Calculated properties

Calculations on a surface O atom (bonded to 3 Ti; accepting an H bond from N; 0.1 Å below the adsorbate-free surface's top heavy atom) beside reacted NEt3 (turned into C6H16N (with H from the slab, with no bond to the surface)) on TiN(111), with a full layer of O in the places of the next N, and H on one O in three (coverage 1.08 per nm²) with r2SCAN+rVV10 (remark: an idealized termination; other products may be lower) yield an internuclear distance of the oxygen-titanium bond of 2.03 angstrom and a r(H···A) as hydrogen-bond acceptor from N–H of 1.47 angstrom.